Calculations on perovskite-phase CaTiO3 with 2 indium substituted for titanium and 1 oxygen vacancy for every 8 formula units (lowest-energy config. found, stress = 0, SG P1, pseudocubic a ≤ b ≤ c) with r2SCAN+rVV10 (remark: not checked against measurements; the cell is polar, so this may be a frozen ferroelectric's response; includes local shifts around the defects) yield a P_ionic from formal oxidation states of 7.6 μC cm⁻².

With PBEsol, we obtain for a (110)-stacked superlattice of perovskite-structured BaTiO3 and BaSnO3 (2 and 2 cation planes in turn, stress-free, space group Pma2, pseudocubic axes a ≤ b) (remark: not checked against measurements; the cell is polar, so this may be a frozen ferroelectric's response) a P_ionic from formal oxidation states of 12.6 μC cm⁻².

Calculations on layered perovskite Sr4Ti3O10 (Ruddlesden-Popper) with 2 La in place of Sr and 2 Sc in place of Ti for every 2 formula units (minimum-energy arrangement found, unstressed, space group P1, Ruddlesden-Popper parent axes a ≤ b) with r2SCAN+rVV10 (remark: not checked against measurements; the Ruddlesden-Popper cell can't hold tilts that may lower it; the cell is polar, so this may be a frozen ferroelectric's response; includes local shifts around the defects) yield a P_ionic from formal oxidation states of 1.0 μC cm⁻².

With r2SCAN+rVV10, we obtain for rutile TiO2 with 1 La for Ti and 1 P for Ti in 16 formula units (lowest arrangement found, stress-free, space group P1, the ideal rutile cell's axes a ≤ b) (remark: not checked against measurements; the rutile cell is partly reconstructed; the rutile cell can't hold a distortion that may lower it; the cell is polar, so this may be a frozen ferroelectric's response; undoped rutile TiO2 comes out much too soft; includes local shifts around the defects) a P_ionic from formal oxidation states of 34.5 μC cm⁻².